Calculated properties

crystal, system, functional, Si-Ge distance at the transition state (a bond that the reaction forms) [Å], H-Ge distance at the transition state (a bond that the reaction forms) [Å], Si-H distance at the transition state (a bond that the reaction breaks) [Å], lower bound on the transition state's imaginary frequency [cm-1]
otherwise H-covered Ge(001)-2×1, "reaction Si3H8(g) → Si3H7* + H* (dissociative adsorption) at the two atoms of one dimer (bare Ge and bare Ge), 2.56 nm² cell", r2SCAN+rVV10, 2.81, 1.68, 1.76, 186